crystal & symmetry & system & method & remark & result & experiment \\
\hline
B20-type MnGe & - & -1% biaxial strain parallel to (111) & r²SCAN & doubtful & V/N 13.6 A^3/atom & - \\
Ru₂Ir₃Co & Amm2 & ε = +2% along [100], all other strain components zero & GGA-PBEsol & - & average DOS within approximately ±0.2 eV of the Fermi level 1.147 states/eV per atom; near-E_F spin polarization 4.42 %; largest atomic spin magnetic moment 0.966 μ_B; E_strain 10.19 meV/atom; σ (uniaxial, tension positive) 11.98 GPa & - \\
15R-SiC & R3m & -0.8% uniaxial strain along [1-100] & GGA-PBEsol & - & directionally averaged hole effective mass (harmonic mean) 0.730 m_e; E_strain 0.983 meV/atom; σ (uniaxial, tension positive) -3.751 GPa & unstrained SiC (phase not stated): hole mass = 1 m_e \\
EuCu₄P₃ & P4/mmm & - & r²SCAN & - & magnetic moment 0.84 μ_B/atom & - \\
LiMnAsO & Pmma & - & BEEF-vdW & - & heat of formation -1.17 eV per atom & - \\
VFeCoAu & Pmmm & - & PET-OMat-S (machine-learned potential) & - & K_0 141 GPa & - \\
Ag₂Co₂PtAl₅ & C2/m & - & PET-OMat-S (machine-learned potential) & - & K_0 133 GPa & - \\
Al₂Ti₂O₇ & C2/c & - & r²SCAN & - & V/N 11.8 A^3/atom & - \\